First-principles data

Formula  Space group  Case  Theory  Remark  Result
monoclinic Cu2CdGeSeS3  Cm  iron on the copper site (Fe(Cu))  r2SCAN with HSE06 band edges  further charges may be stable  zero phonon line (hole capture at charge 0) 1.10 eV; relaxation energy (hole capture at charge 0) 0.10 eV; emission peak if radiative (hole capture at charge 0) 1.00 eV; emission width at 300 K (hole capture at charge 0) 0.17 eV
hexagonal Sc6IrSb2  P-62m  (10-10) face, Sc termination above Sb  r2SCAN meta-GGA  -  work function 3.3 eV
triclinic C16H14FeN6S4  P-1  (10-1) face, S termination above S (out of CS), C (out of CS), H, C and H3N  r2SCAN+rVV10  -  moment within spheres of topmost atoms (Fe) 3.28 μB
cadmium telluride  -  cobalt diffusing interstitially, q = +1, unpaired electrons: 2  r2SCAN meta-GGA  The search reached its limit of time before it had tried every likely hop, so a lower path is likelier than usual  migration barrier (in all three dimensions) 0.23 eV
triclinic Na4CoO4  P-1  (110) face, Na termination above O  r2SCAN+U  -  outer atoms move out from slab middle (Na) -0.62 Å
orthorhombic LaIrGe2  Cmcm  (110) face, La termination above Ge  r2SCAN meta-GGA  -  outer atoms move out from slab middle (La) -0.32 Å
orthorhombic Gd3Ir  Pnma  (100) face, 2 Gd termination above Ir  r2SCAN meta-GGA  -  outer atoms move out from slab middle (Gd) -0.27 Å
tetragonal NaGdO2  I4_1/amd  (100) face, NaGdO2 termination above NaGdO2, from the bulk band edges  HSE06 hybrid DFT  -  ionization potential 5.3 eV
gallium arsenide  -  complex formed by carbon on the arsenic site and a vacancy on the gallium sublattice (C(As)–V(Ga))  r2SCAN meta-GGA  C_As–v_Ga can rearrange into a lower defect; v_Ga can rearrange into a lower defect  binding energy (positive if they attract) (C_As(-1) + v_Ga(-1) → C_As–v_Ga(-2)) -0.35 eV; binding energy (positive if they attract) (C_As(-1) + v_Ga(-2) → C_As–v_Ga(-3)) -0.49 eV
triclinic C9H7NaO7  P-1  (111) face, H termination above H (out of HO), NaC2, O (out of HO) and O  r2SCAN+rVV10  -  outer atoms move out from slab middle (H) -0.03 Å
orthorhombic Ti3Sn7O20  Cmmm  vacancy on the tin sublattice (V(Sn)), 4l Wyckoff site, x = 0, y = 0.5, z = 0.1, chemical potential limit most favouring the defect  r2SCAN with HSE06 band edges  -  formation energy with Fermi level in mid gap 5.38 eV
Ru2NbIn  Fm-3m  (110) surface, ending in Ru2NbIn over Ru2NbIn  r2SCAN meta-GGA  -  surface energy 2.2 J/m²